{"compound": "a single Sb adatom on monolayer MoSe2", "method": "r2SCAN+rVV10", "remark": "this method missed its lab check on barriers", "minimum activation energy for surface diffusion by hopping [eV]": 0.019}
{"compound": "Al adatom on bare InAs(110)", "method": "r2SCAN+rVV10", "remark": "this method missed its lab check on barriers; a lower site may have been missed; the adatom is metastable, as it's lower once it enters or rearranges the surface", "minimum activation energy for surface diffusion by hopping [eV]": 0.355, "second-lowest directional hopping barrier for surface diffusion [eV]": 0.681}
{"compound": "isolated Pd adatom on one pseudomorphic Pd layer grown on Cu(100)", "method": "RPBE", "remark": "not checked against measurements; it may sink or react before it hops; the adatom is partly embedded, or the surface buckles under it; the added element's arrangement is assumed", "minimum activation energy for surface diffusion by hopping [eV]": 0.498}
{"compound": "single Ag adatom on F-terminated Si(111) (one F per surface Si atom)", "method": "DFT-PBEsol", "remark": "the same calculation in r2SCAN+rVV10 missed its lab check on barriers; an idealized termination", "minimum activation energy for surface diffusion by hopping [eV]": 0.241}
{"compound": "Cl adatom on bare TaC(100)", "method": "RPBE", "remark": "the same calculation in r2SCAN+rVV10 missed its lab check on barriers", "minimum activation energy for surface diffusion by hopping [eV]": 0.531}
{"compound": "a single Zr adatom on Ru(0001), with a full layer of H in fcc hollows", "method": "RPBE", "remark": "the same calculation in r2SCAN+rVV10 missed its lab check on barriers; it may sink or react before it hops", "minimum activation energy for surface diffusion by hopping [eV]": 0.523}
{"compound": "single Ru adatom on monolayer h-BN under 1.5% of biaxial tension", "method": "HSE06//r2SCAN+rVV10", "remark": "the same calculation in r2SCAN+rVV10 missed its lab check on barriers", "minimum activation energy for surface diffusion by hopping [eV]": 0.340}
{"compound": "Pd adatom on bare InP(110)", "method": "DFT-PBEsol", "remark": "the same calculation in r2SCAN+rVV10 missed its lab check on barriers; the adatom is metastable, as it's lower once it enters or rearranges the surface; it may sink or react before it hops; it lies within the top layers, so is no ordinary adatom", "minimum activation energy for surface diffusion by hopping [eV]": 0.246, "second-lowest directional hopping barrier for surface diffusion [eV]": 1.156}
{"compound": "Mn adatom on bare RuAl(110)", "method": "r2SCAN+rVV10", "remark": "this method missed its lab check on barriers; the program warned about an electronic state; the slab's magnetism may be an artefact", "minimum activation energy for surface diffusion by hopping [eV]": 0.585}
{"compound": "single Co adatom on the Ta_0.75Si_0.25 top layer of Ta(110)", "method": "r2SCAN+rVV10", "remark": "not checked against measurements; the adatom is metastable, as it's lower once it enters or rearranges the surface; probably depends on the cell's size; the added element's arrangement is assumed", "minimum activation energy for surface diffusion by hopping [eV]": 1.246}
{"compound": "In adatom on Al(110)", "method": "DFT-PBEsol", "remark": "the same calculation in r2SCAN+rVV10 missed its lab check on barriers", "minimum activation energy for surface diffusion by hopping [eV]": 0.406, "second-lowest directional hopping barrier for surface diffusion [eV]": 0.716, "exchange diffusion barrier with a surface atom [eV]": 0.553}
{"compound": "single Mn atom adsorbed on the Au(111) surface at a biaxial tensile strain of 1.5%", "method": "r2SCAN+rVV10", "remark": "not checked against measurements", "minimum activation energy for surface diffusion by hopping [eV]": 0.066, "exchange diffusion barrier with a surface atom [eV]": 0.504}